DFT results

r2SCAN predicts that monoclinic magnesium zinc oxide MgZnO$_2$ (C2/m) (remark: doubtful: it includes the strain energy of another functional's geometry) has a ΔH$_f$ of -2.3 eV/atom.
PET-OMat-S (machine-learned potential) gives hexagonal zirconium aluminum carbide Zr$_3$Al$_3$C$_5$ (P6$_3$/mmc) (-3% biaxial strain in the (10-10) plane) a cell volume per atom of 12 Å3/atom.